DFT results

At the TASK level, an O interstitial defect near the Al2SiO5–GaN(0001) interface (GaN(000-1) N-face/amorphous Al2SiO5, interface 2, 4.6 Å into the Al2SiO5, bonds to 2 Al + 1 O (q = 0), to 2 Al (q = -2)) (remark: one site in one model; a metastable level in HSE06; its depth differs with its charge; the same calculation in HSE06 missed its lab check) shows a thermodynamic charge-state transition energy (0/-1) from the valence band top of GaN of 0.50 eV.

According to HSE06 on r2SCAN geometries, an O atom (bonded to 3 Ga; 2.67 Å from the defect) at an O vacancy holding one H (charge +1; as H on metal; the missing O was bonded to 3 Ga; nearest metals Ga at 1.8 Å, Ga at 2.2 Å, Ga at 2.3 Å, Ga at 3.1 Å and Ga at 3.6 Å) in amorphous Ga2O3 (remark: such values missed their lab check; a learned potential made the glass) has a C_Q(¹⁷O) of 5.92 MHz.

According to PBEsol on HSE06 geometries, Pt on Ti's site in rutile TiO2 [P42/mnm] (charge +1, spin 1/2, about C1 symmetry, nucleus: O with 1 Pt at 1.90 Å and 2 Ti at 2.12 to 2.15 Å, with the most spin) has a ¹⁷O Fermi contact term of -14.1 MHz, an electron–nuclear dipolar coupling constant T for ¹⁷O (A∥ = A_iso + 2T) of -53.0 MHz, an eQV_zz/h at the ¹⁷O nucleus of 5.39 MHz and a spin density integrated over the atom's Voronoi cell of 0.345 electrons.

According to rev-vdW-DF2, the reaction NHNH* → 2 NH* on Pt(111) has a length of the breaking N-N bond at the TS of 1.88 angstrom, a magnitude of the imaginary frequency at the transition state in the rigid-slab approximation of 509 cm^-1, a net adsorbate charge at the transition state from Bader analysis of -0.58 e and a ZPE correction to the forward barrier of -0.10 eV.

At the r2SCAN ΔSCF on r2SCAN+rVV10 geometries level, a surface Rh atom (bonded to 9 Rh, and to Ti and Br of the adsorbate; level with the adsorbate-free surface's top heavy atom; one of 4 alike) beside intact adsorbed TiBr4 on adsorbate-free Rh (111) facet (coverage 1.01 × 10¹⁴ cm⁻²) (remark: its lab check passed, but had no case like this; partly dissociated, with a bond stretched by over 18%) shows a Rh 3d5/2 binding energy (referenced to the Fermi level, calibrated to one measured line) of 307.19 eV, a Rh 3d5/2 relative binding energy (substrate line set to zero) of -0.03 eV, an initial-state component of the Rh 3d5/2 binding energy shift with respect to the substrate line of -0.41 eV and a screening component of the substrate-referenced rhodium 3d5/2 binding-energy shift of 0.38 eV.

According to DD-PBE0 on HSE06 geometries, C on O's site next to Si on Al's site in α-Al2O3 [R-3c] (charge +2, spin 1/2, about C1 symmetry, nucleus: Al with 6 O at 1.83 to 2.01 Å, 2.95 Å from the atom with the most spin) (remark: the isotropic part lacks core polarization) has an isotropic component of the aluminum-27 hyperfine interaction of 15.0 MHz and a ²⁷Al dipolar hyperfine coupling b (A_∥ = a_iso + 2b) of 1.61 MHz.

At the DD-PBE0 on HSE06 geometries level, W at the Ga position in zinc-blende GaAs [F-43m] (charge +1, spin 1, about Td symmetry, nucleus: As with 4 Ga at 2.45 to 2.46 Å, 6.18 Å from the atom with the most spin, mean of 12 alike) (remark: the isotropic part lacks core polarization) shows an isotropic part of the ⁷⁵As hyperfine interaction of 3.36 MHz and a ⁷⁵As anisotropic hyperfine constant b (A∥ = a + 2b) of 0.44 MHz.

At the PBEsol level, randomly distributed F_Si substitutional defects in TiSi2 [Fddd] (c = 6.2/100 per lattice site, or 9% relative to Si sites only) (remark: many defects may have changed form on relaxing) shows a typical nearest-neighbour F–F separation of 2.51 angstrom, a typical d_NN(F→Ti) of 2.03 angstrom, a typical d_NN(F→Si) of 2.65 angstrom, a typical nearest-neighbour Ti–Ti separation of 3.13 angstrom, a typical d_NN(Ti→Si) of 2.53 angstrom and a typical nearest-neighbour Si–Si separation of 2.48 angstrom.

At the HSE06 on r2SCAN geometries level, an O atom (bonded to 1 In, 1 Ga and 1 Zn; 3.14 Å from the defect) at an O vacancy (charge +2; the missing O was bonded to 3 Ga; nearest metals Ga at 1.6 Å, Ga at 2.1 Å, Ga at 2.7 Å, Ga at 2.7 Å and In at 3.2 Å) in amorphous InGaZnO4 (cooled at 3 K/ps) (remark: such values missed their lab check; a learned potential made the glass; includes a lasting rearrangement of the glass) shows a C_Q(¹⁷O) of 5.67 MHz.

At the r²SCAN level, Ga at the Mg position neighboring H at an interstitial site in rock-salt MgO (charge 0, C3v symmetry, local vibrational mode: the highest of 2, mainly a stretch of Ga-H) shows a fractional contribution of the defect's hydrogen atom to the kinetic energy of the mode of 0.98 and a tilt of the defect H atom's oscillation direction away from ⟨111⟩ of 0 degrees.

At the PBEsol ΔSCF on r2SCAN+rVV10 geometries level, a C atom (bonded to 3 H and Si; one of 3 alike) of intact adsorbed SiMe3F on Ir(111), with a quarter layer of O in fcc hollows (2×2) (coverage 0.98 per nm²) (remark: not checked against measurements; the hole is probably overscreened in this small cell) shows a core-level C 1s binding-energy shift (relative to C bonded to 3 H and Si in gaseous SiMe3F, after adding the adsorbate-free surface's work function) of -0.52 eV.

According to harmonic transition-state theory on RPBE//rev-vdW-DF2, the reaction CH3CH2CH2CH* → CH3CH2CH2C* + H* on Al/Cu-terminated η2-CuAl(001) (axes b < c < a) has a log10 k_f(200 °C) in s⁻¹ of -5.0, a log10 k_f(300 °C) in s⁻¹ of -1.8, a log10 k_f(400 °C) in s⁻¹ of 0.5 and a log10 k_b (s⁻¹ per site, unit coverages) at 300 °C of 3.0.